Within r2SCAN, trigonal ordered Mg₀.₈Cd₀.₂Se (P3m1, #156) is found to have a net spin moment of 0.0 μ_B/atom.

Sr3Nb2O8 (R-3m) was studied in HSE06, where its calculated electronic band gap equals 5.9 eV.

trigonal SrMg₂F₆ (P3̄1m, #162) was studied in DD-r2SCANH with spin-orbit coupling, where its offset of the lowest direct gap above the band gap computed with DD-r²SCANH equals 0.06 eV.

Sr3Nb4O12 (Im-3m) was studied in r2SCAN, where its plasma energy (minimum over polarisation directions) equals 3.69 eV, its middle principal plasma frequency normalised by the highest equals 1, its solar-weighted absorptance of a planar surface equals 52 %, its T_vis (daylight, 10 nm thick film) equals 98 %, its −Re(ε)/Im(ε) at a wavelength of 633 nm equals 0.00 and its R(633 nm) equals 1 %.